{"formula": "Sc3ZrSn2", "sg": "P-4m2", "case": "Hf_Zr, 1 of 4 replaced", "xc": "r²SCAN", "energy of substitution [eV]": 0.3}
{"formula": "Ti3C2Si", "sg": "P63/mmc", "xc": "GGA-PBEsol", "density of states within about 0.4 eV of the Fermi energy [states/eV per atom]": 0.300}
{"formula": "SrSnF6", "sg": "Fm-3m", "case": "(0 0 1) surface plane, 8.7 Å thick film", "xc": "PBEsol+D3(BJ)", "calculated VBM–CBM gap [eV]": 5.0}
{"formula": "RhPd3As8", "sg": "R-3", "case": "(0001) surface plane, 6.9 Å thick film", "xc": "DFT-LDA", "remark": "doubtful: the cells may differ in a second way, such as a distortion that only some of them made, so their differences needn't come from the stated change", "density of states within about 0.2 eV of the Fermi energy [states/eV per atom]": 0.492}